Simulation summary

Task: estimate the rev-vdW-DF2//r²SCAN+rVV10 result for the reaction Al* + 3 F* + 2 SiBr4(g) → AlFBr2(g) + 2 SiFBr3(g) at the added Al atom (originally bonded to 5 F) on α-AlF3(01-12) with one extra AlF3 formula unit (1.92 nm² surface cell) (remark: r2SCAN+rVV10 missed its lab check on which materials etch).
Answer: overall reaction energy per atom removed 2.38 eV

Task: estimate the ωB97M-V//r²SCAN+rVV10 result for the reaction Zr* + 4 F* + 2 SiI4(g) → Zr vacancy + ZrF2I2(g) + 2 SiFI3(g) at a top Zr atom (originally bonded to 6 F) on β-ZrF4 (100) surface (1.54 nm² surface cell) (remark: r2SCAN+rVV10 missed its lab check on which materials etch).
Answer: overall reaction energy per atom removed 3.05 eV